hexafluorobutadiene adsorbed on β-Si3N4(0001) with 6.0 OH and 6.0 NH per nm², molecular adsorption, coverage 0.67 nm⁻² / r2SCAN+rVV10 (remark: the surface is metastable, as it has a lower form) / shortest nonbonded distance from adsorbate F to surface H 2.40 Å / largest change in C-F bond length on adsorption 0.018 Å